Computed values

Q: What does DFT (PBE) give for lithium metaplumbate (Li₂PbO₃) [No. 15]?
A: The average volume per atom is 11.2 Å^3/atom.

Task: estimate the r²SCANh result for Li₃B₁₃N₁₄ [No. 4].
Answer: average volume per atom 9.8 Å^3/atom

Task: estimate the HSE06+D3 result for wulfenite (PbMoO4) [I41/a].
Answer: calculated band-gap energy 3.77 eV

Q: What does DFT (r2SCAN) give for YCoGe2 [Cmcm]?
A: The E_form is -0.61 eV/atom.

Task: estimate the DFT (r2SCAN) result for LaFeSnH [P4/nmm].
Answer: largest atom-resolved magnetic moment 3.00 μB, saturation magnetization 0.00 T, magnitude of the spin polarisation P at the Fermi energy 0.0 % and energy of the lowest non-ferromagnetic order relative to the ferromagnetic state -112 meV per magnetic atom

Task: estimate the vdW-DF3-opt2 result for NaCsO [No. 166].
Answer: E_form -1.25 eV/atom

Q: What does DFT (r2SCAN) give for Na2Cu11Au6 [R-3m]?
A: The net magnetization is 0.00 μ_B/atom.

Q: What does DFT (r2SCAN) give for Li2LaGe [Fm-3m]?
A: The average volume per atom is 19.1 Å^3/atom.

Q: What does DFT (r2SCAN) give for Ba₂RbIO₆ [No. 225]?
A: The calculated band-gap energy is 3.90 eV.

Task: estimate the DFT (r2SCAN) result for TlNa₃Br₄ [No. 221].
Answer: net magnetization 0.00 μ_B/atom

Q: What does r²SCAN+rVV10 give for GaMn₄LiAs₄ [No. 121]?
A: The E_form is -0.41 eV/atom.

Q: What does an optimally tuned hybrid with spin-orbit coupling give for AuPS₄ [No. 12]?
A: The calculated band-gap energy is 3.04 eV.